DFT results

Compound & Symmetry & Case & Method & Remark & Result \\
\hline
Zr2CaTeO8 & Cmmm & +3% biaxial strain in the (001) plane & r2SCAN+rVV10 & - & energy difference ΔE with respect to the unstrained lattice 22.31 meV atom⁻¹; average of the two in-plane principal stresses (tension taken as positive) 9.007 GPa \\
Ga3InP3Sb & Pm & +2.25% shear strain between [010] and [100] & DFT (PBEsol) & - & energy difference ΔE with respect to the unstrained lattice 1.336 meV atom⁻¹; shear stress 0.821 GPa \\
Pb2MgI6 & C2/m & -1.5% uniaxial strain along [010] & r2SCAN+D3(BJ) & - & energy difference ΔE with respect to the unstrained lattice 0.738 meV atom⁻¹; σ_uniaxial (tensile > 0) -0.406 GPa \\
alpha′-InAg3 & - & +5.4% shear strain between [110] and [001] & hybrid DFT (HSE06) & doubtful & energy difference ΔE with respect to the unstrained lattice 8.651 meV atom⁻¹ \\